Simulation summary

Crystal  Symmetry  System  Theory  Remark  Highest Γ-point phonon frequency [cm⁻¹]
In<sub>2</sub>SbI  P6<sub>3</sub>mc  -  PET-OMat-S+D3(BJ) (machine-learned potential)  without LO-TO splitting  176
ordered Sn<sub>0.5</sub>Ge<sub>0.5</sub>S  Pm  -  DFT (PBEsol)  without LO-TO splitting  268
ordered Mg<sub>0.125</sub>Zn<sub>0.875</sub>Te  Pm  -  SevenNet-l3i5 (machine-learned potential)  without LO-TO splitting  254
In2GaAs2Sb  P-3m1  -2.4% biaxial strain in the (0001) plane, other dimensions held  r2SCAN meta-GGA  without LO-TO splitting  162
Cu<sub>2</sub>CN<sub>2</sub>  I4/mmm  -  WC  without LO-TO splitting  1961
NbAl3  Cmmm  -  PET-OMat-S (machine-learned potential)  without LO-TO splitting  357
ordered Cd<sub>0.5</sub>Hg<sub>0.5</sub>S  P3m1  -  r2SCAN meta-GGA  without LO-TO splitting  290
fluorite-type cobalt disilicide  Fm-3m  -  r2SCAN meta-GGA  without LO-TO splitting  351
BaMgOS  R3m  -  MACE-MPA-0 (machine-learned potential)  without LO-TO splitting  333
Sn<sub>2</sub>CdSeTe<sub>2</sub>  P3m1  -  DFT (PBE)  without LO-TO splitting  134
InGaSeTe  R3m  -3% biaxial strain in the (0001) plane  SevenNet-0+D3(BJ) (machine-learned potential)  without LO-TO splitting  257
ordered Hf<sub>0.5</sub>Zr<sub>0.5</sub>O<sub>2</sub>  P-4m2  uniaxial strain ε = +1.6% along [001]  DFT (PBEsol)  without LO-TO splitting  659
HgZn<sub>2</sub>SeTe<sub>2</sub>  I-4m2  -  PBEsol+D3(BJ)  without LO-TO splitting  212
BaGeZr<sub>2</sub>O<sub>6</sub>  Pmm2  -  SevenNet-0 (machine-learned potential)  without LO-TO splitting  654
AgSn  P-6m2  -  MACE-MPA-0 (machine-learned potential)  without LO-TO splitting  117
MgGe2ZrO5  P3m1  -  r2SCAN+rVV10  without LO-TO splitting  746